DFT results

Q: What does PBEsol give for the band of the Si-N stretch of NH2 bonded to Si (mixed with the motion of the slab's own bonds; 4 modes per cell) at the reacting site before the step N-H* + HfCl4 → N-HfCl3* + HCl on NH2/NH-terminated amorphous Si3N4 (4.3 NH2/nm², 4.3 NH/nm²) (1.2 nm² cell) (remark: one small patch, and a learned potential made the glass)?
A: The mean length of the stretching bonds is 1.741 Å.

Q: What does HISS give for the Au(Si)–Ga(Si) complex in diamond cubic Si in Fd-3m (net spin 1 μB at charge -1 and 0 μB at charge -2) (remark: from an extrapolated curve; such barriers missed their lab check, and real ones can be far lower)?
A: The classical capture barrier from the configuration-coordinate curves (hole capture at charge -2) is 2.22 eV.

Q: What does RPBE//rev-vdW-DF2 give for the reaction Rh(acac)2* + H* → Rh(acac)* + Hacac* on Al/Rh-terminated RhAl(110) (Hacac: acetylacetone (enol), acac: acetylacetonate) (remark: the saddle is only one stage's, and another may be higher; a lower path, on which other bonds change too, may exist; the barrier may be far too high, as the path may not begin at the reactant's lowest pose; DFT didn't follow the whole path)?
A: The activation barrier from the separately adsorbed reactants is 1.29 eV.

Task: estimate the r2SCAN+rVV10 result for a ferroelectric Pca2_1 ZrO2(001) film sandwiched between W(110) electrodes under short-circuit conditions (10 cation planes thick, bcc W strained to fit the film, abrupt single-domain model, polarization counted from cubic fluorite) (remark: not checked against measurements).
Answer: out-of-plane polarization in the film's middle as a share of the bulk's 104 %